DFT results

amorphous In-Ga oxide (In:Ga = 1:5), Ga atom (bonded to 4 O; 2.54 Å from the defect) at an O vacancy holding one H (charge -1; as H on metal; the missing O was bonded to 1 In and 2 Ga; nearest metals Ga at 1.4 Å, Ga at 1.6 Å, In at 2.4 Å, Ga at 2.8 Å and Ga at 3.4 Å)
functional: LAK on r2SCAN geometries
remark: such values missed their lab check; a learned potential made the glass; metals trap two of the electrons, and in HSE06 such forms are almost never as stable as charge +1
gallium-71 quadrupolar coupling C_Q: 21.9 MHz

amorphous Ga2O3 (a-Ga2O3), Ga atom (bonded to 4 O at 1.82 to 1.96 Å), melt-quench model no. 7, without defects
functional: HSE06 on r2SCAN geometries
remark: such values missed their lab check; a learned potential made the glass; the sign means little, as η is near 1
gallium-71 quadrupolar coupling C_Q: 26.8 MHz

amorphous Ga-Zn mixed oxide with a molar Ga-to-Zn ratio of 5:1, Ga atom (bonded to 5 O; to 6 O without the defect; 3.68 Å from the defect) at an O vacancy (charge 0; the missing O was bonded to 3 Ga; nearest metals Ga at 1.5 Å, Ga at 1.5 Å, Ga at 2.4 Å, Ga at 2.9 Å and Ga at 3.3 Å)
functional: r2SCAN meta-GGA
remark: such values missed their lab check; a learned potential made the glass
gallium-71 quadrupolar coupling C_Q: -20.0 MHz
quadrupolar asymmetry: 0.80

amorphous Ga-Zn mixed oxide with a molar Ga-to-Zn ratio of 2:1, Ga atom (bonded to 4 O and 1 H; to 4 O without the defect; 1.99 Å from the defect) at an O vacancy holding one H (charge +1; as H on metal; the missing O was bonded to 2 Ga and 1 Zn; nearest metals Ga at 1.6 Å, Zn at 2.4 Å, Ga at 2.4 Å, Ga at 3.1 Å and Ga at 3.1 Å)
functional: r2SCAN meta-GGA
remark: such values missed their lab check; a learned potential made the glass
gallium-71 quadrupolar coupling C_Q: 28.0 MHz
quadrupolar asymmetry: 0.54

amorphous In-Ga mixed oxide with a molar In-to-Ga ratio of 1:2, Ga atom (bonded to 4 O; 2.33 Å from the defect) at interstitial H (charge -1; as a hydroxyl; nearest metals Ga at 2.3 Å, Ga at 2.4 Å, Ga at 2.6 Å, Ga at 3.0 Å and In at 3.3 Å)
functional: LAK on r2SCAN geometries
remark: such values missed their lab check; a learned potential made the glass; metals trap two of the electrons, and in HSE06 such forms are almost never as stable as charge +1
gallium-71 quadrupolar coupling C_Q: -19.0 MHz

In-Ga-Zn oxide (amorphous, 1:4:1 metal atomic ratio), Ga atom (bonded to 5 O; 3.75 Å from the defect) at interstitial H (charge +1; as a hydroxyl; nearest metals Ga at 2.3 Å, Zn at 2.3 Å, Ga at 2.4 Å, Ga at 2.5 Å and In at 2.8 Å)
functional: HSE06 on r2SCAN geometries
remark: such values missed their lab check; a learned potential made the glass
gallium-71 quadrupolar coupling C_Q: 13.6 MHz